## Ta2NbAsP2 [Amm2]
vdW-DF2 results
theoretical energy band gap: 0.00 eV

## Sr2In2O5 [C2/m], (100) surface, 19.2 Å film
PBEsol results
theoretical energy band gap: 1.42 eV

## SmRh2B2C [I4/mmm], (100) slab, 3.8 Å film
PBEsol results
theoretical energy band gap: 0.00 eV

## Y6Cu4AgAu [I4/mmm]
vdW-DF2 results
theoretical energy band gap: 0.00 eV

## NiCuTe [P4/nmm], (001) slab, 11.5 Å film
SCAN+rVV10 results
theoretical energy band gap: 0.00 eV

## ZnIn4P4S [R3m], (11-20) slab, 6.2 Å film
r²SCAN results
theoretical energy band gap: 0.98 eV

## BaV2CoO8 [P-3], (10-10) slab, 4.5 Å film
r²SCAN results
theoretical energy band gap: 0.97 eV

## Pd3AuSn6 [R-3m], (11-20) surface, 4.4 Å film
HSE06 results
theoretical energy band gap: 0.00 eV

## Mg2Zn4InGa3O12 [Pm]
HSE06@PBE results
theoretical energy band gap: 2.65 eV

## BaSrTi2O6 [P4mm]
PBEsol results
theoretical energy band gap: 1.81 eV
measured: Ba0.5Sr0.5TiO3 (alloy, Pm-3m): optical gap 3.05 eV (film, spin-coated at 5500 rpm on Si(100), annealed 850 C, reflectance Tauc plot)

## AgAuB2O4 [C2]
DD-r²SCANH results
theoretical energy band gap: 4.64 eV

## Y3Pt [Pnma], (100) slab, 3.5 Å film
HSE06 results
theoretical energy band gap: 0.00 eV

## In4TeSe2S [P2/m]
HSE06+D3 results
theoretical energy band gap: 1.27 eV

## CaMg5Ga2 [C2/m]
LDA results
theoretical energy band gap: 0.00 eV

## Sr2CdO3 [Immm], (100) slab, 10.6 Å film
OFR2 results
theoretical energy band gap: 0.85 eV

## L12 Fe3Ga [Pm-3m], (311) slab, 5.4 Å film
PBEsol+DMFT results
theoretical energy band gap: 0.00 eV

## MnAlSi [Pnma], (010) surface, 4.5 Å film
r²SCAN results
theoretical energy band gap: 0.00 eV

## Pd2GeSi [P2_1], (100) slab, 14.8 Å film
r²SCAN+rVV10 results
theoretical energy band gap: 0.00 eV

## V8Au [I4/mmm], (110) slab, 6.3 Å film
r²SCAN+SOC results
theoretical energy band gap: 0.00 eV

## LaIr2GeP [P4/nmm], (100) slab, 4.1 Å film
HSE06 results
theoretical energy band gap: 0.00 eV

## Fe3Co3Pt [I4mm]
PBEsol results
theoretical energy band gap: 0.00 eV

## CsMo3Te3, (10-10) film, about 9 Å thick
r²SCAN results
theoretical energy band gap: 0.00 eV

## Ti3TaNb2GeSi2 [Amm2]
HSE06 results
theoretical energy band gap: 0.00 eV

## ZrAuIn [F-43m], (110) surface, 20.4 Å film
BLYP results
theoretical energy band gap: 0.00 eV

## Zr2AgAl2 [P4/mbm], (100) slab, 6.6 Å film
HSE06 results
theoretical energy band gap: 0.00 eV

## Lu2CCl2 [C2/m]
LC-ωPBE results
theoretical energy band gap: 6.47 eV

## ScHfAu4 [C2/m], (010) surface, 8.8 Å film
r²SCAN results
theoretical energy band gap: 0.00 eV

## BiF2Cl, (001) film, about 14 Å thick (on the ordered crystal's own axes), with Br for the outermost F
HSE06 results
theoretical energy band gap: 3.97 eV

## BeAg2SiTe3Se [P1]
HSE06 results
theoretical energy band gap: 1.96 eV

## Cs2PbBr4 [C2/m]
HISS+SOC results
theoretical energy band gap: 3.47 eV

## Ga2SeS [Cm], sheet, 2 layers
HSE06+D3 results
theoretical energy band gap: 2.75 eV

## AuSnBi2 [Pmmn], (100) surface, 5.9 Å film
mBEEF results
theoretical energy band gap: 0.00 eV